DFT results

Al₂GaN₅Sc₂ (space group R3m, #160), Hg replacing Al (site 2 of 2), 1 in 8 by r²SCANh -> calculated largest energy gap near the Fermi level 1.280 eV, calculated gap between the highest occupied and lowest unoccupied levels 0.000 eV, total magnetization of the cell 1 Bohr magnetons, largest local magnetic moment (spin contribution) 0.126 Bohr magnetons
Mg3RhPt2 (space group P-3m1) by SevenNet-0 (machine-learned potential) (remark: without LO-TO splitting) -> highest Γ-point phonon frequency 284 cm-1
Ca₂CdO₅Sr₂ (space group Cm, #8) by hybrid DFT (HSE06) (remark: doubtful: it includes the strain energy of another functional's geometry) -> ΔH_mix relative to CdSr₄O₅ (C2/m) and CdCa₄O₅ (C2/m) 17.87 meV/atom
BrI₂KSr (space group Cmcm, #63) by SevenNet-l3i5+D3(BJ) (machine-learned potential) -> bulk modulus B 17 GPa
BiSBr (bismuth sulfobromide) (space group P2₁/m, #11) by HISS -> conduction-band effective mass 0.36 m₀
TiNbZn2 (space group P4/mmm), neutral C interstitial, 32-atom cell by DFT (r2SCAN) -> largest host-atom relaxation distance 0.090 Å
Co₅Rh₄(1 1 0) surface (space group I4/mmm, #139), 10.8 Å film by hybrid DFT (HSE06) (remark: doubtful) -> WF 4.54 eV
SeTe₂Zn₃(0 1 0) surface (space group Cc, #9), 18.8 Å film by hybrid DFT (HSE06) -> mean distance to the closest neighbouring atom 2.517 Å, height difference between the highest and lowest nuclei in the film 17.40 Å, shortest interatomic distance 2.406 Å
Ta3Nb3W4Mo4 (space group Cmmm) by optPBE-vdW -> DOS within ~0.4 eV of EF 0.640 states/eV per atom
Cd₆SSe₂Te₃ (space group C222, #21) by DFT (PBEsol) -> calculated largest energy gap near the Fermi level 0.416 eV, calculated gap between the highest occupied and lowest unoccupied levels 0.416 eV
C₂FeGd(0 1 0) surface (space group Amm2, #38), 13.5 Å film by DFT (r2SCAN) -> net magnetic moment μ 2.24 Bohr magnetons per atom
CaZn₅Zr₄(1 0 1) surface (space group P4/mmm, #123), 9.9 Å film by DFT (r2SCAN) -> WF 3.67 eV